When bcc Fe is calculated with r²SCAN, the density of electronic states g(E) within roughly 0.4 eV on either side of the Fermi level is 0.763 states/eV per atom, the spin polarisation in the vicinity of the Fermi level is -63.34 % and the maximum spin magnetic moment on a single atom is 2.793 μ_B. Measurements on Fe (Im-3m) find an ordered moment of 2.18 μB (for Fe, net of 3d and 4s parts, neutron diffraction).

When Pd_Ta (3-fold site) in epsilon-TaN (space group P6̄2m, no. 189) (site fraction 1/18) is calculated with HISS, the density of electronic states g(E) within roughly 0.4 eV on either side of the Fermi level is 0.152 states/eV per atom.

When neutral Va_Cu in Au₂CuTe₄ (space group C2/m, no. 12) (28 atoms per supercell) is calculated with BEEF-vdW, the density of electronic states g(E) within roughly 0.4 eV on either side of the Fermi level is 0.516 states/eV per atom.

When Te_P in CuPS (space group Pnma, no. 62) (site fraction 1/8) is calculated with r²SCAN, the density of electronic states g(E) within roughly 0.4 eV on either side of the Fermi level is 0.145 states/eV per atom.

We ran r²SCAN on neutral Hᵢ in InHf₄N₃ (space group P6₃/mmc, no. 194) (48 atoms per supercell) (remark: doubtful) and found that its density of electronic states g(E) within roughly 0.4 eV on either side of the Fermi level is 0.244 states/eV per atom.

When Mn_Ir in Ir₃Mo (space group P6₃/mmc, no. 194) (site fraction 1/18) is calculated with r²SCAN+rVV10, the density of electronic states g(E) within roughly 0.4 eV on either side of the Fermi level is 0.543 states/eV per atom.

When MnPt₂Fe (space group Cmmm, no. 65) is calculated with HSE, the density of electronic states g(E) within roughly 0.4 eV on either side of the Fermi level is 0.180 states/eV per atom, the spin polarisation in the vicinity of the Fermi level is 8.90 % and the maximum spin magnetic moment on a single atom is 4.358 μ_B.

When corundum-type Ti₂O₃ (space group R3̄c, no. 167) is calculated with AM05, the density of electronic states g(E) within roughly 0.4 eV on either side of the Fermi level is 0.589 states/eV per atom.

When neutral Va_Hf in Ta₅HfC₆ (space group P3̄m1, no. 164) (48 atoms per supercell) is calculated with HSE, the density of electronic states g(E) within roughly 0.4 eV on either side of the Fermi level is 0.242 states/eV per atom.

When neutral Va_Se (6-fold site) in YCa₆Se₈ (space group Fm3̄m, no. 225) (30 atoms per supercell) is calculated with GGA-PBEsol, the density of electronic states g(E) within roughly 0.4 eV on either side of the Fermi level is 0.028 states/eV per atom.

We ran optB88-vdW on AlWMo₂ (space group P4/mmm, no. 123) and found that its density of electronic states g(E) within roughly 0.4 eV on either side of the Fermi level is 0.930 states/eV per atom.

When Ti₄C₂SbP (space group P6̄m2, no. 187) is calculated with DFT-LDA, the density of electronic states g(E) within roughly 0.4 eV on either side of the Fermi level is 0.510 states/eV per atom.

We ran HSE on neutral As_Rh (4-fold site) in Rh₆MnSiAs₃ (space group P6̄m2, no. 187) (33 atoms per supercell) and found that its density of electronic states g(E) within roughly 0.4 eV on either side of the Fermi level is 0.345 states/eV per atom, its spin polarisation in the vicinity of the Fermi level is -3.19 %, its cell spin magnetic moment is 14.56 μ_B and its maximum spin magnetic moment on a single atom is 4.624 μ_B.

When a neutral Ni-on-Hf antisite in Hf3Rh3Ni2B (space group P-62m) (27-atom cell) is calculated with DFT-LDA, the density of electronic states g(E) within roughly 0.4 eV on either side of the Fermi level is 0.517 states/eV per atom.

When neutral Al_V in Al₂Co₉V (space group P4/mmm, no. 123) (48 atoms per supercell) is calculated with r²SCAN (remark: doubtful), the density of electronic states g(E) within roughly 0.4 eV on either side of the Fermi level is 0.696 states/eV per atom, the spin polarisation in the vicinity of the Fermi level is -49.99 % and the maximum spin magnetic moment on a single atom is 1.600 μ_B.

When W₂Ta (space group I4/mmm, no. 139) is calculated with r²SCAN+SOC, the density of electronic states g(E) within roughly 0.4 eV on either side of the Fermi level is 0.433 states/eV per atom.

When Sn_V in D022 Pt₃V (space group I4/mmm, no. 139) (site fraction 1/9) is calculated with r²SCAN, the density of electronic states g(E) within roughly 0.4 eV on either side of the Fermi level is 0.845 states/eV per atom, the spin polarisation in the vicinity of the Fermi level is 33.90 % and the maximum spin magnetic moment on a single atom is 1.418 μ_B.

We ran HSE on Al₂W₃Zr₃C₄ (space group P3̄m1, no. 164) and found that its density of electronic states g(E) within roughly 0.4 eV on either side of the Fermi level is 0.298 states/eV per atom.

When a neutral Ta-on-Ir antisite (next to 12 Ir) in TaIr7 (space group Fm-3m) (32-atom cell) is calculated with HSE, the density of electronic states g(E) within roughly 0.4 eV on either side of the Fermi level is 0.549 states/eV per atom.

When Y6Se2S3 (space group C2/m) is calculated with mBEEF, the density of electronic states g(E) within roughly 0.4 eV on either side of the Fermi level is 0.569 states/eV per atom.

We ran HSEsol on a neutral In vacancy in LaInAl (space group Pnma) (24-atom cell) and found that its density of electronic states g(E) within roughly 0.4 eV on either side of the Fermi level is 0.562 states/eV per atom.

We ran PBEsol+D3(BJ) on Ge_Ga in GaZnAg₆ (space group P4/mmm, no. 123) (site fraction 1/4) and found that its density of electronic states g(E) within roughly 0.4 eV on either side of the Fermi level is 0.308 states/eV per atom.

When InMg₂N (space group R3̄m, no. 166) is calculated with DFT-LDA (remark: doubtful), the density of electronic states g(E) within roughly 0.4 eV on either side of the Fermi level is 0.235 states/eV per atom.

When LaPdZnGe2 (space group I-4m2) is calculated with optPBE-vdW, the density of electronic states g(E) within roughly 0.4 eV on either side of the Fermi level is 0.282 states/eV per atom.

When Pb_Ga in GaCo₇ (space group Fm3̄m, no. 225) (site fraction 1/4) is calculated with GGA-PBEsol, the density of electronic states g(E) within roughly 0.4 eV on either side of the Fermi level is 1.371 states/eV per atom, the spin polarisation in the vicinity of the Fermi level is -58.01 %, the cell spin magnetic moment is 39.97 μ_B and the maximum spin magnetic moment on a single atom is 1.615 μ_B.

When Rh₄NiFe₁₅Ta₄ (space group R3m, no. 160) is calculated with v2-sregTM, the density of electronic states g(E) within roughly 0.4 eV on either side of the Fermi level is 0.925 states/eV per atom, the spin polarisation in the vicinity of the Fermi level is -15.37 % and the maximum spin magnetic moment on a single atom is 1.949 μ_B.

When neutral Pd_Ga in GaPd₂MgSr (space group I4̄m2, no. 119) (25 atoms per supercell) is calculated with r²SCAN, the density of electronic states g(E) within roughly 0.4 eV on either side of the Fermi level is 0.409 states/eV per atom.

When Bi_Ta in GaTa₂C MAX phase (space group P6₃/mmc, no. 194) (site fraction 1/16) is calculated with GGA-PBEsol, the density of electronic states g(E) within roughly 0.4 eV on either side of the Fermi level is 0.361 states/eV per atom.

We ran HSE on a neutral Ti vacancy in Ti2W (space group P-3m1) (27-atom cell) and found that its density of electronic states g(E) within roughly 0.4 eV on either side of the Fermi level is 0.946 states/eV per atom.

We ran GGA-PBEsol on quadruple perovskite Mn₇BiO₁₂ (space group Cm, no. 8) and found that its density of electronic states g(E) within roughly 0.4 eV on either side of the Fermi level is 0.461 states/eV per atom, its spin polarisation in the vicinity of the Fermi level is -25.04 % and its maximum spin magnetic moment on a single atom is 3.417 μ_B.

We ran r²SCAN on neutral Va_P (next to 6 Pd and 3 Sc) in PdScP (space group P31m, no. 157) (27 atoms per supercell) and found that its density of electronic states g(E) within roughly 0.4 eV on either side of the Fermi level is 0.242 states/eV per atom.

When C_Si in hexagonal Ti₅Si₃ (site fraction 1/12) is calculated with HISS, the density of electronic states g(E) within roughly 0.4 eV on either side of the Fermi level is 0.392 states/eV per atom.